Computed values

[RPBE on rescaled rev-vdW-DF2 geometries] Ta in place of one Ru atom 4.6 Å below the Ru(10-10) surface (remark: the same calculation in rev-vdW-DF2 missed its lab check on pure metals): E_f(Ta_Ru) with respect to solid Ta and Ru = -0.75 eV
[r2SCAN+rVV10 on rescaled rev-vdW-DF2 geometries] W in place of one Rh atom in the top plane of the stepped Rh(211) surface (remark: the same calculation in rev-vdW-DF2 missed its lab check on pure metals; the slab may have a lower magnetic state): E_f(W_Rh) with respect to solid W and Rh = 0.00 eV, E_segr from a like site at 4.5 Å depth to this site (negative if exothermic) = 0.86 eV